1. WCo₃Al₂ (space group P4/mmm), (110) surface, t_film = 7.7 Å: HSE06 calculated VBM–CBM gap 0.00 eV
2. B₂PSb (space group R3m), (112̄0) surface, t_film = 8.6 Å: HSE06 calculated VBM–CBM gap 0.87 eV